Computed values

brookite TiO2 with 6 Zr for Ti in 8 formula units, one quasi-random cell, stress-free, space group Pc by HSE06 on r2SCAN+rVV10 geometries (remark: not checked against measurements; the brookite cell is probably only metastable; the brookite cell's phonons weren't tested) => calculated VBM–CBM gap 4.68 eV
polar orthorhombic (Pca21) ZrO2, (001) film at +1% biaxial strain by r2SCAN (remark: not checked against measurements) => calculated VBM–CBM gap 4.41 eV
monoclinic (P21/c) ZrO2 with La on 12.5% of the cation sites and F on 6.25% of the anion sites, stress-free, one quasi-random Zr28La4O60F4 cell by r2SCAN (remark: not checked against measurements) => calculated VBM–CBM gap (counting any defect levels) 4.38 eV
Zr-substituted perovskite BaTiO3 (3 Zr on Ti sites per 8 formula units), single SQS, zero stress, space group Cm by DD-PBE0 on r2SCAN+rVV10 geometries (remark: not checked against measurements) => calculated VBM–CBM gap 4.28 eV
Hf0.5Zr0.5O2:Ca (3.12 cat%) in the monoclinic P21/c phase with compensating V_O on 1.56% of sites, epitaxially strained to the (001) plane of the polar phase at +1% biaxial strain, in its own lowest-energy orientation, single Zr16Hf15CaO63 SQS by LDA (remark: not checked against measurements) => calculated VBM–CBM gap (counting any defect levels) 3.72 eV
Hf0.5Zr0.5O2:Sr (3.12 cat%) in the monoclinic P21/c phase with compensating V_O on 1.56% of sites, epitaxially strained to the (001) plane of the polar phase at +3% biaxial strain, in its own lowest-energy orientation, single Zr16Hf15SrO63 SQS by HSE06 on r2SCAN+rVV10 geometries (remark: not checked against measurements) => calculated VBM–CBM gap (counting any defect levels) 5.36 eV
lanthanum and gallium co-doped monoclinic Hf0.5Zr0.5O2 (P21/c) on 3.12% and 3.12% of cation sites respectively, with 1.56% of O sites vacant for charge compensation, stress-free, Hf15Zr15LaGaO63 SQS supercell, one configuration by HSE06 on r2SCAN+rVV10 geometries (remark: not checked against measurements) => calculated VBM–CBM gap (counting any defect levels) 5.00 eV
wurtzite AlN with Ca on 8.33% of the cation sites and Zr on 8.33% of the cation sites, (0001) film at 0% biaxial strain, one quasi-random Al40Ca4Zr4N48 cell by r2SCAN (remark: the same calculation in HSE06 missed its lab check) => calculated VBM–CBM gap (counting any defect levels) 2.64 eV